Calculated properties

According to HSE06@PBE, a sheet of HfZrSe4 in C2/m (1 layer) has a calculated electronic band gap of 1.3 eV.
At the LDA level, CeZrO2S2 in R3m shows a formation energy per atom of -2.7 eV/atom.
According to PBEsol, GaAl2AsSb2 in Imm2 has a mh* (harmonic average over directions) of 0.120 m_e, a Hill-averaged shear modulus GH of 32.09 GPa, an aggregate Young's modulus Y (VRH) of 81.22 GPa, a Poisson's ratio from the Hill-averaged bulk and shear moduli of 0.266 and an empirical Vickers hardness estimate of 4.845 GPa.
According to MACE-MPA-0 (machine-learned potential), Nb-site Bi in Ta2NbN3 in P-62m (substitution level 1/6) has a substitutional energy of 6.0 eV.